{"formula": "Sc₄O₅", "sg": "I4/m, no. 87", "xc": "MACE-MPA-0 (machine-learned potential)", "formation energy [eV per atom]": -3.34}
{"formula": "In3P2As", "sg": "P63mc", "case": "(10-10) surface, 3.6 Å film", "xc": "PBEsol", "ionization energy [eV]": 5.15}
{"formula": "K₂PdHg₂Cl₈", "sg": "C2/m, no. 12", "xc": "r2SCAN", "formation energy [eV per atom]": -1.23}
{"formula": "Ag₂Pd₃Sn(010) surface", "sg": "C2/m, no. 12", "case": "thickness t = 4.2 Å", "xc": "r2SCAN", "surface energy [J/m²]": 1.21}
{"formula": "MnFe₂Ni₃", "sg": "Amm2, no. 38", "xc": "LDA", "remark": "doubtful: it includes the strain energy of another functional's geometry", "formation energy [eV per atom]": 0.08}
{"formula": "cubic Laves phase ScCo₂", "case": "neutral point defect V_Sc, 24-atom cell, Sc-rich growth conditions", "xc": "LDA", "remark": "doubtful: it includes the strain energy of another functional's geometry", "formation energy [eV]": 3.82}
{"formula": "Rb₂MgCl₂I₂(100) surface", "sg": "I4/mmm, no. 139", "case": "thickness t = 12.7 Å", "xc": "SevenNet-l3i5+D3(BJ) (machine-learned potential)", "surface energy [J/m²]": 0.27}
{"formula": "MgTiIrGa(110) surface", "sg": "F4̄3m, no. 216", "case": "thickness t = 19.7 Å", "xc": "MACE-MPA-0+D3(BJ) (machine-learned potential)", "surface energy [J/m²]": 2.08}